{"compound": "bare, unpassivated (10-10) AlN", "system": "C atom (in C2H7Si; bonded to 3 H and Si; one of 2 alike) of reacted SiHMe3 (split into C2H7Si (on Al and N) and CH3 (on Al)), coverage 1.08 per nm²", "method": "r2SCAN ΔSCF on r2SCAN+rVV10 geometries", "remark": "its lab check passed, but had no case like this; other products may be lower", "binding energy E_b of the carbon 1s level with respect to the vacuum level of the surface without adsorbates (calibrated to one measured line) [eV]": 289.17}
{"compound": "clean (110) surface of molybdenum", "system": "C atom (bonded to 3 C and Ru; C-C 1.43 to 1.50 Å, C-Ru 2.16 Å) of intact adsorbed (2,4-dimethylpentadienyl)(ethylcyclopentadienyl)ruthenium, coverage 0.89 per nm²", "method": "PBEsol ΔSCF on r2SCAN+rVV10 geometries", "remark": "its lab check passed, but had no case like this; partly dissociated, with a bond stretched by over 18%", "Fermi-referenced C 1s XPS binding energy calibrated to a single measured peak [eV]": 284.66}
{"compound": "a-SiO2 (4.1 Si-CH3/nm²)", "system": "C atom (in a molecule with no bond to the surface; bonded to 2 O and C) of intact adsorbed CF3COOH, coverage 0.69 per nm²", "method": "r2SCAN ΔSCF on r2SCAN+rVV10 geometries", "remark": "its lab check passed, but had no case like this; one small patch, and a learned potential made the glass; less sure, as electrons probably drifted into a level that the hole pulls down", "binding energy E_b of the carbon 1s level with respect to the vacuum level of the surface without adsorbates (calibrated to one measured line) [eV]": 294.78}
{"compound": "β-Si3N4 (0001) with surface densities of 6.0 nm⁻² for NH2 and 6.0 nm⁻² for NH", "system": "C atom (in C4H8O; bonded to 3 H and C) of reacted butanal (turned into C4H10NO (with NH2 from the slab, on Si)), coverage 0.67 per nm²", "method": "r2SCAN ΔSCF on r2SCAN+rVV10 geometries", "remark": "its lab check passed, but had no case like this; other products may be lower", "binding energy E_b of the carbon 1s level with respect to the vacuum level of the surface without adsorbates (calibrated to one measured line) [eV]": 289.60}
{"compound": "Al2O3 (amorphous, 7.2 surface OH per nm²)", "system": "C atom (bonded to 3 H and C) of intact adsorbed Si(nPr)Cl3, coverage 0.90 per nm²", "method": "PBEsol ΔSCF on r2SCAN+rVV10 geometries", "remark": "its lab check passed, but had no case like this; one small patch, and a learned potential made the glass; the surface is metastable, as it has a lower form; at best metastable, as a reacted form is lower; a bond of the surface opens", "binding energy E_b of the carbon 1s level with respect to the vacuum level of the surface without adsorbates (calibrated to one measured line) [eV]": 289.75}
{"compound": "bare Ru(0001)", "system": "C atom (bonded to 2 H, O and C) of intact adsorbed BuOH, coverage 0.99 per nm²", "method": "PBEsol ΔSCF on r2SCAN+rVV10 geometries", "remark": "its lab check passed, but had no case like this", "Fermi-referenced C 1s XPS binding energy calibrated to a single measured peak [eV]": 286.25}
{"compound": "bare, unpassivated (110) RuAl", "system": "C atom (bonded to 3 H and N) of intact adsorbed MeNH2, coverage 1.00 per nm²", "method": "r2SCAN ΔSCF on r2SCAN+rVV10 geometries", "remark": "its lab check passed, but had no case like this", "Fermi-referenced C 1s XPS binding energy calibrated to a single measured peak [eV]": 286.01}
{"compound": "hydroxylated monoclinic HfO2 (-111) facet with 2.3 terminal OH and 2.3 μ-OH groups per nm²", "system": "C atom (in C2H5Zn; bonded to 3 H and C) of the adsorbed product of the step O-H* + ZnEt2 → O-ZnEt* + C2H6, coverage 0.76 per nm²", "method": "r2SCAN ΔSCF on r2SCAN+rVV10 geometries", "remark": "its lab check passed, but had no case like this; the product may have lower forms", "binding energy E_b of the carbon 1s level with respect to the vacuum level of the surface without adsorbates (calibrated to one measured line) [eV]": 289.45}
{"compound": "gaseous dicarbonyl(cyclopentadienyl)(ethyl)ruthenium (RuCpEt(CO)2)", "system": "C atom (bonded to 2 H, C and Ru), isolated molecule", "method": "r2SCAN ΔSCF on r2SCAN+rVV10 geometries", "remark": "its lab check passed, but lacked some of these elements", "E_B(C 1s) (E_vac = 0, calibrated to one experimental line) [eV]": 289.43, "C 1s XPS peak shift in binding energy, referenced to C with 4 bonded H neighbours in CH4 vapour [eV]": -1.41, "initial-state C 1s chemical shift referenced to C bonded to 4 H atoms in the free CH4 molecule [eV]": 0.45, "screening term in ΔE_B(C 1s) relative to C bound to 4 H in CH4(g) [eV]": -1.86}
{"compound": "clean NiSi(010) surface (indexed in Pnma with b as the shortest axis)", "system": "C atom (in C2F3O; bonded to 3 F and C) of reacted CF3COOH (split into OH (on Si) and C2F3O (on Ni and Si)), coverage 0.89 per nm²", "method": "r2SCAN ΔSCF on r2SCAN+rVV10 geometries", "remark": "its lab check passed, but had no case like this; the thin slab distorts; the surface is metastable, as it has a lower form; other products may be lower", "Fermi-referenced C 1s XPS binding energy calibrated to a single measured peak [eV]": 290.92}
{"compound": "pristine surface of amorphous InGaZnO4", "system": "C atom (bonded to H and 2 C, and to Ga of the surface) of intact adsorbed MgCp2, coverage 0.86 per nm²", "method": "r2SCAN ΔSCF on r2SCAN+rVV10 geometries", "remark": "its lab check passed, but had no case like this; one small patch, and a learned potential made the glass; partly dissociated, with a bond stretched by over 18%; at best metastable, as a reacted form is lower", "binding energy E_b of the carbon 1s level with respect to the vacuum level of the surface without adsorbates (calibrated to one measured line) [eV]": 289.41}
{"compound": "bare Cu(111)", "system": "C atom (bonded to H and 2 C, and to Cu of the surface; one of 2 alike) of intact adsorbed benzaldehyde, coverage 1.14 per nm²", "method": "r2SCAN ΔSCF on r2SCAN+rVV10 geometries", "remark": "its lab check passed, but had no case like this", "Fermi-referenced C 1s XPS binding energy calibrated to a single measured peak [eV]": 284.47}
{"compound": "(111) surface of iridium with 25% of its fcc hollows occupied by oxygen in a 2×2 superstructure", "system": "C atom (in C4H10AlO; bonded to H, O and 2 C) of reacted AlMe2(OiPr) (split into C4H10AlO (on Ir and O) and CH3 (on O)), coverage 0.98 per nm²", "method": "RPBE ΔSCF on r2SCAN+rVV10 geometries", "remark": "its lab check passed, but had no case like this; other products may be lower", "Fermi-referenced C 1s XPS binding energy calibrated to a single measured peak [eV]": 285.93}
{"compound": "pristine p(2×2)-reconstructed Si(100) with buckled dimers", "system": "C atom (in CH3; bonded to 3 H, and to Si of the surface) of reacted SiMe3(OMe) (split into C3H9OSi (on Si) and CH3 (on Si)), coverage 0.85 per nm²", "method": "PBEsol ΔSCF on r2SCAN+rVV10 geometries", "remark": "its lab check passed, but had no case like this; other products may be lower", "binding energy E_b of the carbon 1s level with respect to the vacuum level of the surface without adsorbates (calibrated to one measured line) [eV]": 288.87}
{"compound": "bare W(110)", "system": "C atom (in C8H8O2Ru; bonded to 2 H and 2 C; one of 2 alike) of reacted tricarbonyl(1,3-cyclohexadiene)ruthenium (split into C8H8O2Ru (on W) and CO (on W)), coverage 0.88 per nm²", "method": "r2SCAN ΔSCF on r2SCAN+rVV10 geometries", "remark": "its lab check passed, but had no case like this; other products may be lower; a charge-transfer final state, so the main line may lie higher", "Fermi-referenced C 1s XPS binding energy calibrated to a single measured peak [eV]": 284.50}
{"compound": "bare TiN(100)", "system": "C atom (bonded to 3 H and C; one of 2 alike) of intact adsorbed 3-hexyne, coverage 0.86 per nm²", "method": "r2SCAN ΔSCF on r2SCAN+rVV10 geometries", "remark": "its lab check passed, but had no case like this; a bond of the surface opens; the hole is probably overscreened in this small cell", "Fermi-referenced C 1s XPS binding energy calibrated to a single measured peak [eV]": 285.75}
{"compound": "gaseous trimethoxy(phenyl)silane (SiPh(OMe)3)", "system": "C atom (bonded to H and 2 C; C-C 1.39 Å; the higher in binding energy of 2 such), isolated molecule", "method": "RPBE ΔSCF on r2SCAN+rVV10 geometries", "E_B(C 1s) (E_vac = 0, calibrated to one experimental line) [eV]": 290.08, "C 1s XPS peak shift in binding energy, referenced to C with 4 bonded H neighbours in CH4 vapour [eV]": -0.76}
{"compound": "Si-terminated bare CoSi2(111) surface (outermost trilayer Si-Co-Si)", "system": "C atom (bonded to F, and to 3 Si of the surface) of intact adsorbed CF, coverage 0.91 per nm²", "method": "PBEsol ΔSCF on r2SCAN+rVV10 geometries", "remark": "its lab check passed, but had no case like this; at best metastable, as a reacted form is lower; a bond of the surface opens", "Fermi-referenced C 1s XPS binding energy calibrated to a single measured peak [eV]": 284.86}
{"compound": "clean (-111) face of ZrO2 in the monoclinic phase", "system": "C atom (bonded to 2 H, C and S) of intact adsorbed EtSH, coverage 0.75 per nm²", "method": "HSE06 ΔSCF on r2SCAN+rVV10 geometries", "remark": "its lab check passed, but had no case like this", "binding energy E_b of the carbon 1s level with respect to the vacuum level of the surface without adsorbates (calibrated to one measured line) [eV]": 290.93}
{"compound": "bare, unpassivated (110) NiAl", "system": "C atom (bonded to 2 H, C and S) of intact adsorbed EtSH, coverage 1.08 per nm²", "method": "PBEsol ΔSCF on r2SCAN+rVV10 geometries", "remark": "its lab check passed, but had no case like this", "Fermi-referenced C 1s XPS binding energy calibrated to a single measured peak [eV]": 285.34}
{"compound": "gaseous pentamethylcyclopentadiene (C5Me5H)", "system": "C atom (bonded to 3 H and C; C-C 1.49 Å; the higher in binding energy of 2 such; one of 2 alike), isolated molecule", "method": "r2SCAN ΔSCF on r2SCAN+rVV10 geometries", "E_B(C 1s) (E_vac = 0, calibrated to one experimental line) [eV]": 290.36, "C 1s XPS peak shift in binding energy, referenced to C with 4 bonded H neighbours in CH4 vapour [eV]": -0.48, "initial-state C 1s chemical shift referenced to C bonded to 4 H atoms in the free CH4 molecule [eV]": 0.30, "screening term in ΔE_B(C 1s) relative to C bound to 4 H in CH4(g) [eV]": -0.78}
{"compound": "bare Rh(111)", "system": "C atom (bonded to H, N and C, and to Rh of the surface; one of 2 alike) of intact adsorbed pyridine, coverage 1.01 per nm²", "method": "r2SCAN ΔSCF on r2SCAN+rVV10 geometries", "remark": "its lab check passed, but had no case like this", "Fermi-referenced C 1s XPS binding energy calibrated to a single measured peak [eV]": 284.81}